DFT results

Cu2Y3GdO8 in Amm2, +2% [010] uniaxial strain
functional: CHGNet 0.3.0 (machine-learned potential)
strain energy: 3.768 meV per atom
uniaxial stress (tension positive): 4.734 GPa

Bi4InSe7 in P-3m1, under biaxial strain of -1% in the (0001) plane
functional: rVV10
strain energy: 1.183 meV per atom
average in-plane normal stress (+ tensile, − compressive): -0.616 GPa

Cd3HgS4 in R3m, +3% biaxial strain in the (11-20) plane, other dimensions held
functional: r²SCAN
remark: doubtful: two programs disagree under PBEsol
strain energy: 17.13 meV per atom

Ga5Ni2RhRu2 in R-3m, -0.5% [0001] uniaxial strain
functional: PET-OMat-S (machine-learned potential)
strain energy: 0.202 meV per atom
uniaxial stress (tension positive): -0.973 GPa